{"formula": "amorphous SiBCN with 8% H (modelled as Si28B24N54C8H10)", "case": "reaction B-N + H2O → B-OH + H-N of one molecule with one B-N bond, at one 1.46 Å bond picked for a low transition state, with the attacked B bonded to 2 N and 1 C, and the leaving N to 1 B and 2 Si at angles of 109° and 114° to the bond, with the molecule beside it, before it reacts", "xc": "r2SCAN+rVV10", "remark": "the glass is a bond-switching model", "net Bader charge of the boron atom under attack [e]": 2.12, "net atomic charge of the leaving N from Bader analysis [e]": -2.31, "net Bader charge on the reacting molecule's O [e]": -1.26, "partial charge (Bader) on the transferred H [e]": 0.60}